First-principles data

Task: estimate the DFT (r2SCAN) result for BaSnZr2O6 in Pmm2, no. 25 (+1% biaxial strain in the (001) plane).
Answer: cell volume per atom 14.9 Å^3/atom

Q: What does PET-OMat-S (machine-learned potential) give for In2SbAs in R3m, no. 160?
A: The cell volume per atom is 33.1 Å^3/atom.

Task: estimate the DFT (PBEsol) result for tantalum monoarsenide in I41md, no. 109.
Answer: cell volume per atom 17.1 Å^3/atom

Task: estimate the PET-OMat-S (machine-learned potential) result for Ag3CuIn4 in Pmm2, no. 25 (-0.75% biaxial strain in the (001) plane).
Answer: cell volume per atom 20.7 Å^3/atom

Q: What does EAM (force field) give for TaWMo2 in P2/m, no. 10 (-1% biaxial strain in the (001) plane)?
A: The cell volume per atom is 16.0 Å^3/atom.

Q: What does PET-OMat-S (machine-learned potential) give for HgZnBiBr in P3m1, no. 156?
A: The cell volume per atom is 35.5 Å^3/atom.

Task: estimate the SevenNet-0 (machine-learned potential) result for W3Co3GeSi2 in P-62m, no. 189.
Answer: cell volume per atom 13.1 Å^3/atom

Q: What does DFT (r2SCAN) give for zinc-blende AlP in F-43m?
A: The cell volume per atom is 20.5 Å^3/atom.